First-principles data

We ran r2SCAN+rVV10 on AgZn₄Te₄Br [Cm] and found that its formation energy is -0.5 eV per atom.